Computed values

With PBE, we obtain for Mn$_2$FePt$_3$ [Cmmm] (lattice parameters set to Mn$_2$FeNi$_3$ values) a density of states within about 0.2 eV of the Fermi level of 1.076 states/eV per atom. With revPBE, we obtain for NiRu$_2$Zn [P4/mmm] a density of states within about 0.2 eV of the Fermi level of 1.405 states/eV per atom and a mean Fermi velocity of 2.871 10⁵ m/s. With PW91, we obtain for Fe6CoPt [Amm2] a density of states within about 0.2 eV of the Fermi level of 0.631 states/eV per atom, a spin polarisation near the Fermi level of -41.42 % and a largest spin moment on one atom of 2.740 μB. With r2SCAN, we obtain for Co$_4$GeTi [P$\bar{6}$m2] a density of states within about 0.2 eV of the Fermi level of 1.202 states/eV per atom, a spin polarisation near the Fermi level of -45.31 % and a largest spin moment on one atom of 1.475 μB. With PBE, we obtain for TiNbGe$_2$Si$_2$ [C2] ([100] axis strained uniaxially by +1%) a density of states within about 0.2 eV of the Fermi level of 0.277 states/eV per atom. Calculations on InCoO$_3$ [P6$_3$/mmc] with PBE yield a density of states within about 0.2 eV of the Fermi level of 0.588 states/eV per atom, a spin polarisation near the Fermi level of -80.69 % and a largest spin moment on one atom of 1.451 μB. With r2SCAN, we obtain for AgCu [P3m1] (-1.5% biaxial strain parallel to (11$\bar{2}$0)) a density of states within about 0.2 eV of the Fermi level of 0.271 states/eV per atom, a mean Fermi velocity of 11.80 10⁵ m/s and a mean in-plane stress, positive in tension of -2.465 GPa. Calculations on Hf$_3$Nb$_3$C$_4$ [P3m1] (under an applied pressure of 8 GPa) with SCAN yield a density of states within about 0.2 eV of the Fermi level of 0.538 states/eV per atom.